DFT results

La8GaGe5 (I-4); r2SCAN; dNN(La–Ge): 3.08 Å; dNN(La–Ga): 3.12 Å